DFT results

Within r2SCAN, the Σ5 (310)[001] symmetric tilt grain boundary in bcc Mo (pulled along its normal at 0 K with the lateral lattice held, 26-site bicrystal 3.2 Å across at its narrowest with boundaries 13 Å apart, 450 eV cutoff, strain counted from the clean bicrystal's length, tension positive) is found to have a normal stress σn (ε = 14.25%) of 34.6 GPa.

the interstitially C-doped Σ3 (111)[1-10] symmetric tilt GB in bcc W (30-site bicrystal, 4.5 Å wide at its narrowest, GBs every 14 Å, one C atom per 0.17 nm² of GB, strained along the GB normal at 0 K with lateral lattice constants fixed, ε = 0 at the pristine bicrystal length, positive = tensile) was studied in PBEsol (remark: not fully relaxed; a rearranged structure's, as it has already given way in part), where its normal stress σn (ε = 27.75%) equals 33.1 GPa, its normal stress σn (ε = 28.5%) equals 33.1 GPa and its normal stress σn (ε = 30%) equals 33.0 GPa.

Te substituting for Cu at the Σ5 (210)[001] symmetric tilt grain boundary in fcc Cu (one Te atom per 0.14 nm² of boundary, pulled along its normal at 0 K with the lateral lattice held, 30-site bicrystal 3.6 Å across at its narrowest with boundaries 12 Å apart, strain counted from the clean bicrystal's length, tension positive) was studied in PBEsol, where its normal stress σn (ε = 0%) equals -12.8 GPa, its normal stress σn (ε = 3%) equals -5.7 GPa, its normal stress σn (ε = 6%) equals 0.1 GPa, its normal stress σn (ε = 9%) equals 4.6 GPa, its normal stress σn (ε = 12%) equals 8.0 GPa and its normal stress σn (ε = 15%) equals 10.5 GPa.